Computed values

When a (102)-oriented surface of Cu2ZnMnTe4 [I-42m, no. 121] is calculated with r²SCAN, the electron work function is 5.47 eV. When the (30-32) surface of TiNiGa [P-62m] is calculated with r²SCAN, the E_surf is 1.96 J m⁻².